Calculated properties

formula  space group  system  functional  remark  result
fluorinated hexagonal (wurtzite) ZnO(10-10) with a surface F density of 11.9 nm⁻²  -  surface Zn atom (bonded to 2 F and O, and to F of the adsorbate; 1.2 Å below the adsorbate-free surface's top heavy atom; one of 2 alike) beside reacted ClF3 (split into ClF2 (on O and Zn) and F (on Zn)), coverage 0.75 × 10¹⁴ cm⁻²  HSE06 ΔSCF on r2SCAN+rVV10 geometries  its lab check passed, but had no case like this; the surface is metastable, as it has a lower form; other products may be lower  core-level Zn 2p3/2 binding-energy shift (relative to the substrate's own line) 0.70 eV
adsorbed AlH(CH<sub>3</sub>) → adsorbed Al(CH<sub>3</sub>) + adsorbed H on η2-CuAl(001) with Al/Cu termination, lattice axes labelled so that b < c < a  -  -  r2SCAN+rVV10//rev-vdW-DF2  the same calculation in rev-vdW-DF2 missed its lab check  activation barrier from the adsorbed reactant 0.92 eV
Ge  Fd-3m  ordered alloy with Sb substituting for 1 of 16 Ge atoms, cell formula Ge<sub>15</sub>Sb, SG R3m, charge 0, tensile axis [111], other σ<sub>ij</sub> = 0  RPBE  -  true tensile stress (at 15% tensile strain) 9.03 GPa; true tensile stress (at 17.5% tensile strain) 9.24 GPa; true tensile stress (at 18.8% tensile strain) 9.03 GPa; true tensile stress (at 20% tensile strain) 8.36 GPa
a-InGaZnO<sub>4</sub> obtained at a quenching rate of 270 K ps⁻¹  -  O atom (bonded to 1 In and 2 Ga; 2.63 Å from the defect) at interstitial H (charge +1; as a hydroxyl; nearest metals Ga at 2.4 Å, Zn at 2.5 Å, Ga at 3.2 Å, Ga at 3.3 Å and In at 3.4 Å)  r²SCAN  such values missed their lab check; a learned potential made the glass  quadrupole coupling C_Q of ¹⁷O 4.63 MHz; field-gradient asymmetry η 0.79
monoclinic HfO<sub>2</sub>  P2<sub>1</sub>/c  magnesium-fluorine pair (Mg<sub>Hf</sub>–F<sub>O</sub>), charge 0, spin 1/2, on the O site with 3 Hf at a mean 2.08 Å, about C1 symmetry, nucleus: Mg with 1 F at 2.07 Å and 6 O at 2.13 to 2.40 Å, part of the defect, 2.17 Å from the atom with the most spin  HSE06  this charge is never the stable one; the isotropic part lacks core polarization  principal ²⁵Mg hyperfine value (smallest in size) 1.58 MHz; principal ²⁵Mg hyperfine value (middle in size) 2.38 MHz; principal ²⁵Mg hyperfine value (largest in size) 2.38 MHz
HfZrO<sub>4</sub>  Pc  platinum-for-hafnium substitution, polar orthorhombic phase, Hf and Zr in alternate (001) planes, charge +1, spin 1/2, about C1 symmetry, nucleus: O with 2 Hf at 2.01 to 2.18 Å and 1 Zr at 2.16 Å, 2.76 Å from the atom with the most spin  DD-PBE0 on HSE06 geometries  -  isotropic ¹⁷O hyperfine coupling a -2.50 MHz; axial ¹⁷O hyperfine coupling b (A∥ = a + 2b) -2.88 MHz; quadrupole coupling eQVzz/h of ¹⁷O 1.56 MHz; net spin on the atom (in its Voronoi cell) 0.015 electrons
adsorbate-free, SrO-terminated (001) slab of tetragonal SrTiO<sub>3</sub>  -  etch step CCl4(g) → CCl3 (on 1 Sr) + Cl (on 2 Sr), where the CCl3 is held only through its Cl, with no bond from its C to the surface (CCl4 breaking its C-Cl bond), 1.21 nm² surface cell  r2SCAN+rVV10  the path was followed in a higher electronic state  zero-point correction to the reaction energy (from the separated reactants to the product) -0.02 eV
GaSb (110) surface, otherwise clean  -  reaction SiH3* → SiH2* + H* (decomposition of an adsorbed fragment; the group's H moves to a surface Ga atom that is two bonds from its site, and its Si atom bonds to a surface Sb atom that is bonded to its site) at two bonded surface atoms (Ga-SiH3 and Sb-H), 1.58 nm² surface cell  transition-state theory on r2SCAN+rVV10  this method missed its lab check on barriers  log10 of the rate constant of crossing the barrier in s⁻¹ (400 °C) 2.5; log10 of the rate constant of crossing the barrier in s⁻¹ (550 °C) 4.2; log10 of the rate constant of crossing the barrier in s⁻¹ (700 °C) 5.5
(101) surface of α-cristobalite SiO<sub>2</sub> with 4.9 Q³ silanols per nm²  -  reaction O-SiH(NMe2)2* + NH3 → O-Si(NH2)(NMe2)2* + H2 (co-reactant's ligand exchange; following O-H* + SiH(NMe2)3 → O-SiH(NMe2)2* + HNMe2; the grafted Si is bonded to one O of the surface), 1.63 nm² supercell  RPBE//r2SCAN+rVV10  not checked against measurements  adsorption energy before reaction (negative if bound) -0.33 eV; reaction energy (from the separated reactants to the separated products) -0.42 eV; reaction energy (from the separated reactants to the separated products, at the best site found) -0.43 eV; reaction energy (from the separated reactants to the adsorbed products, before desorption) 0.42 eV
H_i defect in amorphous In-W oxide, cation ratio In:W = 5:1  -  -  HISS  a learned potential made the glass; not checked against measurements; single trapped electrons weren't searched, and may be lower in hybrids  standard deviation over sites of the transition level (+1/-1) 0.23 eV; standard deviation over sites of the transition level (+1/-1, after any downhill hop at each charge) 0.23 eV; standard deviation over sites of the transition level (+1/-1, counting only the hydride at -1) 0.23 eV
GaP (F-43m) with Ge on 6.25% of the Ga sites (1.5×10²¹ cm⁻³)  -  periodic array of neutral dopants, at the undoped r2SCAN lattice, no spin-orbit coupling  r²SCAN  not checked against measurements; the sampled k-points may miss some valleys  Fermi level above the conduction band edge (undoped host with as many electrons in jellium) 0.313 eV
oxygen vacancy in 3:1:2 amorphous In-W-Zn oxide (In:W:Zn cation ratio)  -  -  HSE06 (relaxed in HSE06)  a learned potential made the glass; probably too shallow; leaves out levels buried in the valence band; some of its traps are shallow in r2SCAN, and may ionise in a larger cell  standard deviation over sites of the filled Kohn-Sham defect level (charge 0) 0.46 eV
CH<sub>3</sub>CH(CH<sub>3</sub>)OH(ad) → CH<sub>3</sub>C(CH<sub>3</sub>)OH(ad) + H(ad) on Cp/Mo(110) (Cp precoverage 2.3 × 10¹⁴ cm⁻²)  -  surface cell area 1.75 nm²  harmonic transition-state theory on rev-vdW-DF2  this method missed its lab check on clean surfaces' barriers; may be too fast, as any rise to the separated fragments isn't counted  log10 of the forward rate constant in s⁻¹ (200 °C) 4.2; log10 of the forward rate constant in s⁻¹ (300 °C) 5.6; log10 of the forward rate constant in s⁻¹ (400 °C) 6.7
gas-phase dissociative electron attachment e⁻ + Hf(iPr)Cl3 → Hf(iPr)Cl2 + Cl⁻  -  -  CCSD(T)//ωB97X-D3(BJ)  not checked against measurements  thermochemical threshold energy at 0 K 1.95 eV
bare GaN(10-10)  -  P atom (bonded to 3 H, and to Ga of the surface) of intact adsorbed PH3, coverage 1.01 per nm²  HSE06 ΔSCF on r2SCAN+rVV10 geometries  its lab check passed, but had no case like this  core-level P 2p3/2 binding energy (from the vacuum level of the adsorbate-free surface, calibrated to one measured line) 136.88 eV
H-terminated Si<sub>0.5</sub>Ge<sub>0.5</sub>(100)-(2×1) with one H per dimer atom  -  etch step (*Ge)(*Si)Si(OH)2 + H2O(g) + H2O(g) → (*Si)Si(OH)3 + *GeH + H2O(g) (H2O breaking the Si-Ge back bond, with a second H2O as the proton's relay; once the site has reacted with 1 H2O), at the Si (initially O 1.64/1.65 Å, Si 2.36 Å, Ge 2.40 Å) where the 2.40 Å bond breaks, 1.22 nm² cell area  r2SCAN+rVV10  one random arrangement of the alloy  length of the new Si-O bond in the product 1.64 Å; length of the new Ge-H bond in the product 1.54 Å
ferroelectric o-phase (Pca21) ZrO<sub>2</sub> (001) layer between two grounded Ti-terminated TiN (111) contacts  -  8 cation planes thick, rock-salt TiN strained to fit the film, abrupt single-domain model, polarization counted from cubic fluorite, with 1/2 F added for each outermost cation at its top interface  PBEsol on r2SCAN+rVV10 geometries  not checked against measurements; a band edge is near the Fermi level in r2SCAN+rVV10, so carriers may spill into the film; electrons in the film probably pin an interface's barrier; such voltages were far off in lab checks, mostly with the wrong sign  built-in voltage (top electron barrier minus bottom, at zero displacement field) 0.19 V
complexation of aqueous [Pt(OH)<sub>4</sub>(H<sub>2</sub>O)<sub>2</sub>] by NH<sub>3</sub> to form [Pt(NH<sub>3</sub>)(OH)<sub>4</sub>(H<sub>2</sub>O)] with loss of H<sub>2</sub>O  -  -  r2SCAN-D4/SMD//B3LYP-D4 with no outer waters  not checked against measurements, and ωB97M-V/SMD's mean absolute error on binding constants is 9.3 log units  log10 of the equilibrium constant at 25 °C 12.9
W  Im-3m  ordered alloy with Bi substituting for 1 of 16 W atoms, charge-neutral W<sub>15</sub>Bi cell with Pm-3m symmetry, uniaxial tensile loading along [100], all other stress components relaxed to zero  RPBE  -  true tensile stress (at 1% tensile strain) 2.74 GPa; true tensile stress (at 2.5% tensile strain) 6.48 GPa; true tensile stress (at 5% tensile strain) 11.7 GPa; true tensile stress (at 7.5% tensile strain) 15.6 GPa; true tensile stress (at 10% tensile strain) 17.9 GPa; true tensile stress (at 12.5% tensile strain) 18.9 GPa
polar orthorhombic (Pca21) Hf0.5Zr0.5O2 with Mg on 6.25% of the cation sites and compensating vacancies on 3.12% of the O sites  -  (111) film at +2% biaxial strain, one quasi-random Hf15Zr15Mg2O62 cell  r2SCAN+rVV10  -  mean Bader charge of Mg 1.76 e
an O vacancy with added F near the interface of Al2O3 on In-terminated InP(001)  -  0.1 Å into the amorphous Al2O3 from interface 1, the upper cation-terminated (001) face of InP against Al2O3  HSE06  one site in one model  net spin moment (charge state 0) 1 μB; length of the F atom's shortest bond, to Al (charge state 0) 1.731 Å; intrinsic atomic orbital (IAO) charge of the F atom (charge state 0) -0.52 e; largest Hirshfeld spin of one atom, on In (charge state 0) 0.45 μB
N dangling-bond site backed by two Si with F added, close to the Si<sub>3</sub>N<sub>4</sub>/polar-Al<sub>0.25</sub>Ga<sub>0.75</sub>N interfaces  -  4.6 Å into amorphous Si<sub>3</sub>N<sub>4</sub> from interface 2 (N face, (000-1), of Al<sub>0.25</sub>Ga<sub>0.75</sub>N)  HSE06  one site in one model; the passivant doesn't stay bonded at the defect; the defect moves or rebonds away from this site  net spin moment (charge state -2) 0.00 μB; length of the F atom's shortest bond, to Si (charge state -2) 1.840 Å; intrinsic atomic orbital (IAO) charge of the F atom (charge state -2) -0.55 e
uncoated beta-Ga<sub>2</sub>O<sub>3</sub>(010)  -  ordered monolayer of the phosphonic acid C18H39O3P (R-PO(OH)2 → RPO3H* + H*, R = octadecyl, H* on a surface anion), Γ = 1.46 molecules nm⁻², 1/cell  BEEF-vdW on rev-vdW-DF2 geometries  not checked against measurements; the uncoated surface has a lower, rebuilt form; protons moved, so the layer isn't quite the equation's product  reaction energy per molecule (from the uncoated surface and the gas, negative if favourable) -4.88 eV
Cu occupying W sites at the coincidence-lattice interface of tetragonal WSi<sub>2</sub>(110) against N-terminated TiN(111)  -  solute in place of W, 2.3 Å away from the interface plane, areal density one solute per 0.71 nm², 4:9 cell matching, rotation angle 0.2°, TiN in-plane strains of 1.2% and 0.4%  r²SCAN  not checked against measurements; an idealized interface, with no sites tried inside the TiN  segregation energy from a substitutional site in bulk WSi2 (negative if bound) -1.42 eV
4H-SiC  -  vacancy-oxygen pair (V<sub>C</sub>–O<sub>C</sub>), at the h site of C and the k site of C, spin moment 0 μB in charge state +2 and 1 μB in charge state +1  HSE06 + one-dimensional multiphonon theory  such values missed their lab check badly, and real capture can be far faster  direct multiphonon capture cross-section at 300 K (hole capture at charge +1) 1.5e-19 cm²; direct multiphonon capture cross-section at 150 K (hole capture at charge +1) 1.4e-20 cm²; direct multiphonon capture cross-section at 450 K (hole capture at charge +1) 6.8e-19 cm²; direct multiphonon capture coefficient at 300 K (hole capture at charge +1) 1.4e-12 cm³/s; activation energy of the capture cross-section near 300 K (hole capture at charge +1) 0.09 eV
gas-phase protolysis Rh(EtCp)(chd) + HBr → Rh(chd)Br + EtCpH  -  EtCpH: 1-ethylcyclopentadiene, chd: 1,3-cyclohexadiene  PBE0-D3(BJ)//ωB97X-D3(BJ)  the same calculation in ωB97M-V missed its lab check on transition metals' reaction enthalpies  reaction enthalpy at 298 K 66.5 kJ/mol
Rh(100) slab, initially bare, with N surface coverage of 13.9 atoms per square nanometre  -  1.15 nm² surface cell  r2SCAN+rVV10  a rebuilt layer, which a real surface needn't reach; its electronic state is in doubt; r2SCAN+rVV10's magnetism here may be an artefact  mean Bader charge before the modification (surface Rh bonded to 1 N of the added atoms) 0.05 e; mean Bader charge after the modification (surface Rh bonded to 1 N of the added atoms) 0.14 e; mean length of the intact back bonds to Rh before the modification (surface Rh bonded to 1 N of the added atoms) 2.669 Å; mean length of the intact back bonds to Rh after the modification (surface Rh bonded to 1 N of the added atoms) 2.767 Å
In-Ga-Zn oxide (amorphous, 1:3:6 metal atomic ratio)  -  O atom (bonded to 1 In and 3 Zn at 1.96 to 2.11 Å), pristine structure from quench run 7  LAK on r2SCAN geometries  such values missed their lab check; a learned potential made the glass  quadrupole coupling C_Q of ¹⁷O 1.12 MHz
N substituting for O near the SiO<sub>2</sub>/GaN interfaces on both polar faces  -  1.3 Å deep in a-SiO<sub>2</sub> on Ga-face GaN (0001), interface 1, 1 Ga + 1 Si neighbours  HSE06  one site in one model; a metastable level; includes a wider rearrangement of the stack; not converged with the cell's size; this method missed its lab check; includes rebonding  vertical level above valence band of GaN (charge +2 to +3) -0.38 eV; relaxation energy after the vertical transition (charge +2 to +3) 1.94 eV; mass-weighted displacement ΔQ between the charge states (+3/+2) 9.2 amu^½ Å
ferroelectric LiNbO<sub>3</sub>  R3c  selenium-for-oxygen substitution  DD-RSH-CAM  this charge state isn't settled  distance from the Se atom to its nearest neighbour, Li (charge -1) 2.27 Å; displacement of the Se atom from the lattice site (charge -1) 0.50 Å
Sb<sub>2</sub>Te<sub>3</sub>  -  knocked-on antimony atom, tetradymite, 140-atom cell, T = 0 K, lattice relaxed with r2SCAN+rVV10, knock-on atom with 6 Te neighbours, launched along [-0.49 -0.51 1 -0.26], 24° from pointing straight at a bonded neighbour, 1.3 Å miss distance from the Te atom 2.9 Å ahead  r2SCAN molecular dynamics  not checked against measurements; there may be one vacancy fewer  threshold displacement energy (for a Frenkel pair, not necessarily of the struck atom) 12.5 eV
Ir(CH<sub>2</sub>CHCH<sub>2</sub>)<sub>3</sub>(a) → Ir(CH<sub>2</sub>CHCH<sub>2</sub>)<sub>2</sub>(a) + CH<sub>2</sub>CHCH<sub>2</sub>(a) on oxygen-precovered iridium (111) at 5.0 O nm⁻²  -  surface cell area 1.61 nm²  harmonic transition-state theory on RPBE//rev-vdW-DF2  DFT didn't follow the whole path; may be too fast, as any rise to the separated fragments isn't counted; the reactant is unbound in this method, so this means little  log10 of the forward rate constant in s⁻¹ (200 °C) 8.3; log10 of the forward rate constant in s⁻¹ (300 °C) 9.1; log10 of the forward rate constant in s⁻¹ (400 °C) 9.6